DFT results

compound, space group, method, result
Y8CuAl3, P6_3mc, r2SCAN meta-GGA, "electrons per atom (filled shells, Y 4d) 2.1; band centre from the Fermi level (filled shells, Y 4d) -1.57 eV; electrons per atom (filled shells, Cu 3d) 9.6; band centre from the Fermi level (filled shells, Cu 3d) -3.41 eV; electrons per atom (filled shells, Al 3p) 2.5; band centre from the Fermi level (filled shells, Al 3p) -1.76 eV"
ordered Pd3Te0.5Se0.5, Amm2, r2SCAN meta-GGA, "electrons per atom (filled shells, Se 4p) 4.2; band centre from the Fermi level (filled shells, Se 4p) -5.22 eV"
orthorhombic YbCoO3, -, r²SCAN+U, "electrons per atom (filled shells, O 2p) 5.0; band centre from the valence band top (filled shells, O 2p) -2.87 eV"
TlCuMnTe2, I-4m2, r²SCAN+rVV10, "electrons per atom (filled shells, Tl 6s) 1.9; band centre from the valence band top (filled shells, Tl 6s) -5.50 eV; electrons per atom (filled shells, Tl 6p) 1.0; electrons per atom (filled shells, Cu 3d) 9.8; band centre from the valence band top (filled shells, Cu 3d) -2.33 eV; electrons per atom (filled shells, Mn 3d) 5.5"